Mo in Im-3m, [110] tensile deformation with full transverse and shear relaxation by r2SCAN => transverse strain along [001] at 15% tensile strain -2.1 %, transverse strain along [001] at 17.5% tensile strain -2.5 %, transverse strain along [001] at 20% tensile strain -2.7 %
(2,4-dimethylpentadienyl)(ethylcyclopentadienyl)ruthenium adsorbed on amorphous SiO2 with 2.1 OSiMe3 and 2.1 OH per nm², coverage 0.69 per nm², intact by rev-vdW-DF2//r2SCAN+rVV10 (remark: not checked against measurements; distant slab atoms move, so it may depend on the cell's size; one small patch, and a learned potential made the glass; the surface is metastable, as it has a lower form) => ΔE_ads (negative means binding) -0.71 eV
gaseous FeI2(CO)2, name: dicarbonyldiiodoiron by B2GP-PLYP-D3(BJ)//ωB97X-D3(BJ) (remark: not checked against measurements; spin-contaminated; probably a little low, as the bonds to iodine come out too short) => first VDE of the corresponding monoanion 3.16 eV
amorphous InGaZnO4 of low density (5.24 g/cm³), Ga atom (bonded to 5 O; to 4 O without the defect; 2.40 Å from the defect) at interstitial H (charge -1; as a hydroxyl; nearest metals Ga at 2.4 Å, Zn at 2.8 Å, In at 2.9 Å, Ga at 3.0 Å and Ga at 3.2 Å) by r2SCAN (remark: not checked against measurements; a learned potential made the glass; it may ionize in a larger cell; metals trap two of the electrons, and in HSE06 such forms are almost never as stable as charge +1; includes a lasting rearrangement of the glass; without the cell's charged background, about 0.2 eV higher per unit of positive charge; with the core hole its sign may differ) => initial-state Ga 1s core-level binding energy shift relative to the Ga average in the defect-free film -0.11 eV, initial-state gallium 1s core-electron binding energy minus that of the same atom without the defect 0.03 eV
In0.5Ga0.5P (110) surface, otherwise clean, reaction H* + H* → H2(g) (recombinative desorption) at two bonded surface atoms (Ga-H and P-H), surface cell area 1.36 nm² by transition-state theory on rev-vdW-DF2//r2SCAN+rVV10 (remark: r2SCAN+rVV10 missed its lab check on barriers; a higher saddle may lie on the way; one random arrangement of the alloy) => log k (base 10, s⁻¹), 400 °C 2.2, log k (base 10, s⁻¹), 550 °C 4.2, log k (base 10, s⁻¹), 700 °C 5.6
bare (0001)-oriented ruthenium surface, Cl atom (bonded to Hf, and to Ru of the surface; one of 3 alike) of intact adsorbed HfCl4, at a coverage of 0.99/nm² by r2SCAN+rVV10 => Cl-Hf bond distance 2.51 Å, Cl(adsorbate)-Ru(surface) bond distance 2.46 Å, z coordinate relative to the highest non-hydrogen atom of the slab without adsorbate 2.5 Å
BN in F-43m, Co on B's site, charge -1, 3 unpaired electrons, no free-carrier scattering, 1e20 defects/cm³ by r2SCAN + T-matrix and Boltzmann transport (remark: this method missed its lab check on dopants that give free carriers; leaves out scattering by the defect's spin or reorientation) => phonon thermal conductivity at 300 K with the defect's mass mismatch but unchanged force constants 373 W/m·K
bare Pt(111), reaction MoCl5 → MoCl4* + Cl* at a full inhibitor layer of trimethoxy(propyl)silane (bound by Si(nPr)(OMe)3 → SiC6H15O3* + ½ H2; 1.8 per nm²), less one molecule per cell,, 1.67 nm² cell, gas at 10 Pa by transition-state theory on rev-vdW-DF2//r2SCAN+rVV10 (remark: not checked against measurements; its electronic state is in doubt; with estimated vibrations) => Arrhenius activation energy E_a with the adsorbed state as initial state, T = 400 °C 0.28 eV, base-10 logarithm of the unimolecular rate constant from the adsorbed state in s⁻¹ at 400 °C 11.1, lg(k_rev/s⁻¹), T = 400 °C 10.8, log10(forward TOF / s⁻¹) at 400 °C, without the back reaction 4.1
gaseous POBr2, name: dibromooxophosphorus by ωB97M-V//ωB97X-D3(BJ) => contribution of bromine 4p atomic orbitals to the molecular orbital that loses an electron on vertical ionization 38 %, contribution of phosphorus 3p atomic orbitals to the molecular orbital that loses an electron on vertical ionization 21 %, contribution of oxygen 2p atomic orbitals to the molecular orbital that loses an electron on vertical ionization 20 %, contribution of phosphorus 3s atomic orbitals to the molecular orbital that loses an electron on vertical ionization 17 %, proportion of the orbital vacated on vertical ionisation lying outside the occupied shells of the free atoms 4 %, √⟨r²⟩ of the orbital emptied upon vertical ionization 2.0 Å
bare Cu(111), reaction MoO2Cl2 → MoO2Cl* + Cl* at a full inhibitor layer of ethanol (bound by EtOH → C2H5O* + ½ H2; 4.7 per nm²), less one molecule per cell,, 1.48 nm² cell by r2SCAN+rVV10 (remark: the inhibitors move aside, over an unknown barrier) => transition-state Mo–Cl distance (reacting atoms) 3.30 Å, transition-state Cl–Cu distance (reacting atoms) 2.24 Å, transition-state Mo–Cu distance (reacting atoms) 2.51 Å
ZB GaAs, lead dopant on a gallium site, +1 charge state, excluding phonon scattering by free carriers by PBEsol (partly with r2SCAN force constants) + T-matrix and Boltzmann transport (remark: the same calculation in r2SCAN missed its lab check on dopants that give free carriers; the defect's scattering is probably a little low; from a small supercell, whose images affect the defect strongly) => defect concentration n_d that lowers κ_L by 10% at 300 K 6e+18 cm^-3, defect concentration n_d that lowers κ_L by 50% at 300 K 1.7e+20 cm^-3
gas-phase dissociative ionization e⁻ + AlF3(PMe3) → AlF2(PMe3)⁺ + F + 2 e⁻ by ωB97M-V//ωB97X-D3(BJ) (remark: not checked against measurements) => 0 K thermochemical threshold energy 12.63 eV
O-doped wurtzite Al0.75Sc0.25N with O on 6.25% of anion sites and charge-compensating vacancies on 2.08% of cation sites, (0001)-oriented film at -3% biaxial strain, single Al35Sc12N45O3 special quasirandom structure, monodomain by r2SCAN (remark: not checked against measurements) => stiffness coefficient C11 348 GPa, stiffness coefficient C12 171 GPa, stiffness coefficient C13 125 GPa, stiffness coefficient C33 326 GPa, stiffness coefficient C44 81 GPa
ligand-exchange pathway from RhF6 + AlH3 to RhHF5 + AlH2F in the gas phase by ωB97X-D3(BJ) (remark: a species has a lower, rearranged form) => length of the newly formed Rh–H bond in the first product 1.55 Å, Mayer bond order of the new Rh-H bond in the first product 0.82, Rh Hirshfeld charge (first product) 0.92 e
amorphous 5:1:6 indium-gallium-zinc oxide, O atom (neighbours Zn at 1.94 Å (which has 5 O), In at 2.04 Å (6 O), In at 2.18 Å (4 O); 3.98 Å from the defect) at an O vacancy (charge 0; the missing O was bonded to 2 In, 1 Ga and 1 Zn; nearest metals Ga at 1.6 Å, In at 1.8 Å, Zn at 2.3 Å, In at 2.7 Å and In at 3.5 Å) by r2SCAN with half a core hole (remark: such values missed their lab check; a learned potential made the glass) => defect-induced shift of the same atom's O K-edge onset -0.18 eV, centre-of-gravity shift of the O K-edge absorption spectrum with respect to the same atom in the defect-free cell 0.01 eV
wurtzite-type AlN with magnesium substituted on 8.33% and hafnium on 8.33% of the cation sites, film orientation (0001), -3% biaxial strain, Al40Mg4Hf4N48 simulation cell, one quasi-random structure by PBEsol (remark: not checked against measurements) => c-axis longitudinal speed of sound under open-circuit conditions 9.48 km s⁻¹